Simulation summary

chalcopyrite MgGeP₂, -1% biaxial strain in the (100) plane
functional: DFT (PBEsol)
energy relative to the unstrained cell: 1.312 meV/atom
mean in-plane stress, positive in tension: -0.968 GPa

Ru₃CoY₂P₄ (C222)
functional: DFT (r2SCAN)
lowest optical phonon at the zone centre (negative if imaginary): 107.0 cm⁻¹

HgSnS₂ (P3m1), +1.5% uniaxial strain along [11-20], other dimensions held
functional: hybrid DFT (HSE06)
remark: doubtful: two programs disagree under PBEsol
calculated smallest direct gap: 1.011 eV

Ga₂CS (I-42d), -1.2% biaxial strain in the (100) plane
functional: PET-OMAD-S (machine-learned potential)
energy relative to the unstrained cell: 2.696 meV/atom
mean in-plane stress, positive in tension: -2.307 GPa